ScTi5 in P-62m (cell parameters taken from ScHf5) was studied in LDA, where its density of states within about 0.2 eV of the Fermi energy equals 1.651 states/eV per atom. Within PBEsol, SrAuGa2Sn in Imm2 is found to have a calculated band-gap energy of 0.00 eV.